GaInTe2 (P3m1) was studied in TASK, where its calculated VBM–CBM gap equals 1.14 eV.